Computed values

At the EAM (force field) level, the A15 W(110) surface (slab thickness = 4.4 Å) shows a specific surface energy of 2.17 J m-2. Experimentally, W (Im-3m) has a mean surface energy of 3 J/m².
According to PET-OMAD-S+D3(BJ) (machine-learned potential), monoclinic BeP2 (P2_1/c) has a volume of 15.5 A^3/atom.
At the DFT-HSE06 level, an Ag_Pd center in hexagonal Al3Pd2Ba (P6/mmm) (substituted fraction x = 1/12) shows a substitutional energy of 1.40 eV.
According to DFT-PBEsol, the (11-20) surface of SrRhF6 (R-3m) (7.2 Å film) has a magnetization M of 0.12 μB per atom.
At the DFT (LDA) level, the (11-20) surface of InSnSb (P3m1) (6.4 Å film) shows an electronic DOS in a window of about ±0.2 eV centered on the Fermi energy of 0.290 states/eV per atom.
According to rVV10, a sheet of VSn3SSe7 (Cm) (1 layer) has a magnetization M of 0.05 μB per atom.
At the DFT-HSE06 level, an Al_Sn center (site 5 of 5) in rhombohedral Sn5Ni5NbZr4 (R3m) (substituted fraction x = 1/15) shows an electronic DOS in a window of about ±0.4 eV centered on the Fermi energy of 0.171 states/eV per atom.
At the DFT-r2SCAN level, tetragonal BiBaLi (P4/nmm) shows a hole conductivity effective mass (directional harmonic mean) of 0.180 m_0.
According to GAM, S substituting for P (site 2 of 5) in In4Ga2P5As (Cm) (1 in 15) (remark: doubtful) has a substitutional energy of 0.21 eV.
At the TPSS level, orthorhombic VNb2ZrN4 (Pmm2) shows an electronic DOS in a window of about ±0.4 eV centered on the Fermi energy of 0.404 states/eV per atom.
At the r2SCAN+D3(BJ)-ATM level, monoclinic WYO4 (C2/c) shows an electronic DOS in a window of about ±0.4 eV centered on the Fermi energy of 0.432 states/eV per atom.
At the DFT-r2SCAN level, a neutral V_Ga center (site 1 of 2) in triclinic Ga4Ca (P-1) (periodic cell with 25 atoms) shows an average outward movement of the atoms coordinating the defect site of -0.078 Å and a maximum atomic displacement in the host lattice of 0.148 Å.
At the DFT-PBEsol level, tetragonal YGe2TaO8 (I-4m2) shows a θ_D from elastic constants of 533.0 K.
According to DFT-PBEsol, a neutral Fe vacancy (site 2 of 5) in Fe7NiB4 (Amm2) (36-atom cell) has an electronic DOS in a window of about ±0.4 eV centered on the Fermi energy of 0.814 states/eV per atom, a spin polarisation in the vicinity of the Fermi level of -12.40 %, a total spin magnetic moment of the cell of 33.86 μ_B and a maximum site-projected spin moment of 1.996 μ_B.
According to DFT-PBEsol, the (100) surface of MnAuZn2 (I-4m2) (8.0 Å film) has an electronic DOS in a window of about ±0.2 eV centered on the Fermi energy of 0.542 states/eV per atom, a spin polarisation in the vicinity of the Fermi level of -37.51 % and a maximum site-projected spin moment of 3.941 μ_B.
At the DFT (LDA) level, a Zn_Al center (site 1 of 2) in tetragonal Al3Ga2N5 (I4/mmm) (substituted fraction x = 1/15) (remark: doubtful) shows a total spin magnetic moment of the cell of 0.000 μ_B and a maximum site-projected spin moment of 0.000 μ_B.
At the DFT (LDA) level, a slab cut parallel to the (110) plane of BiPdCa (~7 Å thick) (remark: doubtful) shows an electronic DOS in a window of about ±0.2 eV centered on the Fermi energy of 0.736 states/eV per atom.
At the DFT (LDA) level, the tetragonal Al3Pd2Nb(101) surface (P4/mmm) (slab thickness = 11.3 Å) (remark: doubtful) shows an electronic DOS in a window of about ±0.2 eV centered on the Fermi energy of 0.468 states/eV per atom.
At the DFT-PBEsol level, a Bi_Te center (site 1 of 5) in triclinic Hg7CdS3Te5 (P1) (substituted fraction x = 1/10) shows a computed HOMO-LUMO gap of 0.000 eV.
At the DFT-r2SCAN level, a P_Sb center in cubic MgBa2SbO6 (Fm-3m) (substituted fraction x = 1/4) shows an a-axis length of 8.124 Å, a mean dopant-site bond length (CN = 6) of 1.708 Å and an atomic volume change ΔΩ/Ω_0 of -2.523 %.
At the PET-OMAD-S (machine-learned potential) level, a neutral La vacancy in La2TeH4 (R-3m) (49-atom cell, from the pure elements) shows a ΔE_f of 5.93 eV.
According to DFT-PBEsol, a neutral Sr_Ca center in orthorhombic MgCaSrPAs (Cmc2_1) (60-atom cell, chemical potentials of the pure elements) has a ΔE_f of 0.21 eV.
At the DFT (LDA) level, a neutral S-on-In antisite (4-fold site) in In3GaTe3S (Cm) (32-atom cell, from the pure elements) (remark: doubtful: it includes the strain energy of another functional's geometry) shows a ΔE_f of 1.86 eV.
At the DFT-PBEsol level, the (110) surface of Mg4Au5Al (P4/mmm) (9.2 Å film) shows a work function Φ of 4.26 eV.